{"formula": "AcSBr", "sg": "P4/nmm", "case": "+2.4% uniaxial strain along [001], other dimensions held", "xc": "vdW-DF2", "strain energy per atom [meV/atom]": 4.340, "σ (uniaxial, tension positive) [GPa]": 1.760}
{"formula": "VHf3CN2", "sg": "I4mm, No. 107", "xc": "r2SCAN+rVV10", "calculated energy band gap [eV]": 0.00}
{"formula": "GaInPAs", "sg": "Pmm2, No. 25", "case": "[001] axis strained uniaxially by -2.4%", "xc": "TASK", "calculated minimum direct energy gap [eV]": 1.407}
{"formula": "IrCuAl2", "sg": "Fm-3m", "xc": "PBEsol", "near-Fermi-level density of states (DOS, window half-width ≈ 0.2 eV) [states/eV per atom]": 0.362, "⟨vF⟩ [10⁵ m/s]": 8.153, "G_VRH [GPa]": 50.82, "VRH-averaged elastic modulus E [GPa]": 139.7, "stiffness matrix element C11 [GPa]": 204.1, "stiffness matrix element C12 [GPa]": 175.6}